Calculations on tetrakis(dimethylamido)hafnium adsorbed on a full inhibitor layer of butyltrihydroxysilane (bound by Si(nBu)(OH)3 → SiC4H11O3* + ½ H2; 5.1 per nm²), less one molecule per cell, on bare (0001) face of ruthenium (1.57 nm² surface unit cell, gas-phase pressure of 10 Pa) with transition-state theory on rev-vdW-DF2//r²SCAN+rVV10 (remark: not checked against measurements; the reference layer relaxed to a lower form; with estimated vibrations) yield a log10(equilibrium coverage) of the molecularly adsorbed species at 250 °C, as a fraction of sites and with reactions neglected of -11.0.
With transition-state theory on optB88-vdW//r²SCAN+rVV10 (no better than guessing on published processes), we obtain for the initial uptake of dimethylbis(methylcyclopentadienyl)hafnium with no inhibitor on clean Cu(111) vs. amorphous Al2O3 with 7.2 OH/nm² (P_prec = 10 Pa) (remark: r2SCAN+rVV10 missed its lab check on sticking probabilities; first steps on ideal surfaces, not a film's selectivity; one patch of a glass that a learned potential made; the limits are for a further step that takes 1 s or no time; the slab has a lower form; this approach missed its lab check on selectivity; uptake on Cu(111) may be too high) a lower limit of log10 r_uptake(Cu(111)) − log10 r_uptake(Al2O3) at 150 °C of -9.1, a lower limit of log10 r_uptake(Cu(111)) − log10 r_uptake(Al2O3) at 250 °C of -8.2, a lower limit of log10 r_uptake(Cu(111)) − log10 r_uptake(Al2O3) at 350 °C of -7.3, a log10(uptake rate on Cu(111) / uptake rate on Al2O3) at 150 °C, upper limit of -5.6, a log10(uptake rate on Cu(111) / uptake rate on Al2O3) at 250 °C, upper limit of -5.7 and a log10(uptake rate on Cu(111) / uptake rate on Al2O3) at 350 °C, upper limit of -5.6.